Calculated properties

amorphous Si0.349B0.07C0.581:H (14 at.% H, mass density 2.181 g cm⁻³) was studied in r2SCAN+rVV10 (remark: a learned potential made the glass), where its cell pressure equals -4.6 GPa.